Simulation summary

1. Sc₂Zr₂Rh₃ (R3̄m, No. 166): r2SCAN meta-GGA permittivity at 633 nm (ε1) 1.8, permittivity at 633 nm (ε2) 19
2. Ac2Pd2Au (Cmmm): r2SCAN meta-GGA field gradient Vzz (Ac) 17.0 ×10²¹ V/m², field gradient's asymmetry (Ac) 0.47, field gradient Vzz (Pd) 13.4 ×10²¹ V/m², field gradient's asymmetry (Pd) 0.93, quadrupole coupling size (Pd) 213 MHz, highest NQR line (Pd) 57.0 MHz
3. jadarite (NaLiHSiB₃O₈): r2SCAN meta-GGA bulk over shear modulus 1.53, longitudinal sound speed 6.62 km/s, transverse sound speed 3.91 km/s, mean sound speed 4.33 km/s, Debye temperature 601 K, minimum lattice thermal conductivity 1.7 W/(m K)
4. W₆Mo₅Mn (P1̄, No. 2): r2SCAN meta-GGA plasma frequency 3.99 eV, rms Fermi velocity 4.28 ×10⁵ m/s, resistivity times mean free path 14.5 ×10⁻¹⁶ Ω m², lowest plasma frequency 3.56 eV, highest plasma frequency 4.34 eV, resistivity times mean free path along best axis 12.7 ×10⁻¹⁶ Ω m²